Crystal & Symmetry & System & Theory & Remark & Result \\
\hline
RbZr4S8 & R-3m & (0001) surface & r²SCAN & - & H adsorption energy (r2SCAN) 1.07 eV; *OH adsorption energy ΔE from r2SCAN 0.194 eV; atomic hydrogen adsorption energy minus OH adsorption energy from the r²SCAN meta-GGA 0.87 eV \\
Fe8Al(10-11) surface & R-3, rhombohedral & slab: large & r²SCAN & - & H adsorption energy (r2SCAN) -0.72 eV; N adsorption energy (r2SCAN) -1.22 eV; r²SCAN adsorption energy difference ΔE_H* − ΔE_N* 0.498 eV \\
FeNiCuGe2 & Pmma & (112) surface & r²SCAN & - & H adsorption energy (r2SCAN) 0.01 eV \\
Cu11Sb3(011) surface & Amm2, orthorhombic & - & r²SCAN & - & H adsorption energy (r2SCAN) -0.509 eV \\
BaPt(10-10) surface & P63/mmc, hexagonal & - & r²SCAN & - & H adsorption energy (r2SCAN) -0.49 eV \\
CrB2 & R-3m & (10-14) surface, slab: large & r²SCAN & - & H adsorption energy (r2SCAN) -0.672 eV \\
Ti3CO3(001) surface & P21/m, monoclinic & - & r²SCAN & - & H adsorption energy (r2SCAN) 0.036 eV \\
MnCo(110) surface & Pm-3m, cubic & - & r²SCAN & - & H adsorption energy (r2SCAN) -0.91 eV; S adsorption energy (r2SCAN) -2.86 eV; r²SCAN adsorption energy difference ΔE_H* − ΔE_S* 1.96 eV \\
La6CoPb2 & Fm-3m & (111) surface & r²SCAN & - & H adsorption energy (r2SCAN) -0.87 eV; S adsorption energy (r2SCAN) -3.32 eV; r²SCAN adsorption energy difference ΔE_H* − ΔE_S* 2.45 eV \\
Zr3Ge(110) surface & P42/n, tetragonal & slab: large & r²SCAN & - & H adsorption energy (r2SCAN) -0.99 eV \\
LaPd2Al2(001) surface & P4/nmm, tetragonal & - & r²SCAN & - & H adsorption energy (r2SCAN) -0.63 eV \\
RhPt & R-3m & - & r²SCAN & - & H adsorption energy (r2SCAN) -0.582 eV; atomic hydrogen adsorption energy minus CO adsorption energy from the r²SCAN meta-GGA 1.47 eV \\
CuSbAs2(110) surface & I-42d, tetragonal & slab: large & r²SCAN & - & H adsorption energy (r2SCAN) -0.468 eV \\
Mo4Al & I4/m & - & r²SCAN & - & H adsorption energy (r2SCAN) -0.84 eV; *OH adsorption energy ΔE from r2SCAN -1.936 eV; atomic hydrogen adsorption energy minus OH adsorption energy from the r²SCAN meta-GGA 1.10 eV \\
SrIr4Ge6(100) surface & I-42m, tetragonal & slab: large & r²SCAN & - & H adsorption energy (r2SCAN) -0.72 eV; *CO adsorption energy ΔE from r2SCAN -2.25 eV; atomic hydrogen adsorption energy minus CO adsorption energy from the r²SCAN meta-GGA 1.53 eV \\
CoPt5(131) surface & Cmmm, orthorhombic & slab: large & r²SCAN & - & H adsorption energy (r2SCAN) -0.57 eV; *CO adsorption energy ΔE from r2SCAN -1.868 eV; atomic hydrogen adsorption energy minus CO adsorption energy from the r²SCAN meta-GGA 1.30 eV \\
spinel CuCr2Se4(100) surface & - & - & r²SCAN & - & H adsorption energy (r2SCAN) -0.29 eV; Cl adsorption energy (r2SCAN) -0.08 eV; r²SCAN adsorption energy difference ΔE_H* − ΔE_Cl* -0.20 eV \\
Ba6RhPt2(101) surface & Pnnm, orthorhombic & - & r²SCAN & - & H adsorption energy (r2SCAN) -0.624 eV; *CO adsorption energy ΔE from r2SCAN -1.65 eV; atomic hydrogen adsorption energy minus CO adsorption energy from the r²SCAN meta-GGA 1.03 eV \\
MgZr4N5(001) surface & I4/m, tetragonal & - & r²SCAN & - & H adsorption energy (r2SCAN) -0.15 eV \\
CoIr2 & Immm & (110) surface & r²SCAN & - & H adsorption energy (r2SCAN) -0.587 eV \\
Fe3Al8(10-1) surface & C2/c, monoclinic & - & r²SCAN & - & H adsorption energy (r2SCAN) -0.42 eV; *CH3 adsorption energy ΔE from r2SCAN -0.08 eV; atomic hydrogen adsorption energy minus CH3 adsorption energy from the r²SCAN meta-GGA -0.34 eV \\
LaPd2Ge(100) surface & Pnma, orthorhombic & - & r²SCAN & - & H adsorption energy (r2SCAN) -0.32 eV \\
ThCr2Si2C(001) surface & P4/mmm, tetragonal & - & r²SCAN & - & H adsorption energy (r2SCAN) -0.63 eV; S adsorption energy (r2SCAN) -2.99 eV; r²SCAN adsorption energy difference ΔE_H* − ΔE_S* 2.36 eV \\
Hf2CP(10-10) surface & P63/mmc, hexagonal & slab: large & r²SCAN & - & H adsorption energy (r2SCAN) -0.143 eV \\
C15 LaNi2 & - & - & r²SCAN & −0.92 eV on another face & H adsorption energy (r2SCAN) -0.58 eV \\
ZnTi3N2(10-10) surface & P63/mmc, hexagonal & - & r²SCAN & - & H adsorption energy (r2SCAN) -0.94 eV; *OH adsorption energy ΔE from r2SCAN -2.409 eV; atomic hydrogen adsorption energy minus OH adsorption energy from the r²SCAN meta-GGA 1.47 eV \\
NiCuSb2(10-10) surface & P-3m1, trigonal & slab: large & r²SCAN & - & H adsorption energy (r2SCAN) 0.001 eV \\
Zr3O(11-21) surface & P6322, hexagonal & - & r²SCAN & - & H adsorption energy (r2SCAN) -1.31 eV \\
ScTiN2 & C2/m & (31-1) surface, slab: large & r²SCAN & - & H adsorption energy (r2SCAN) 0.29 eV; *OH adsorption energy ΔE from r2SCAN -1.13 eV; atomic hydrogen adsorption energy minus OH adsorption energy from the r²SCAN meta-GGA 1.42 eV \\
Y3N2(0001) surface & R-3m, rhombohedral & - & r²SCAN & - & H adsorption energy (r2SCAN) -1.43 eV; N adsorption energy (r2SCAN) -2.15 eV; r²SCAN adsorption energy difference ΔE_H* − ΔE_N* 0.716 eV \\
Fe2CoB2(201) surface & P4/mbm, tetragonal & slab: large & r²SCAN & - & H adsorption energy (r2SCAN) -0.51 eV; S adsorption energy (r2SCAN) -1.81 eV; r²SCAN adsorption energy difference ΔE_H* − ΔE_S* 1.30 eV \\
CeMn4Al8 & I4/mmm & (100) surface & r²SCAN & - & H adsorption energy (r2SCAN) -0.43 eV; S adsorption energy (r2SCAN) -2.56 eV; r²SCAN adsorption energy difference ΔE_H* − ΔE_S* 2.13 eV \\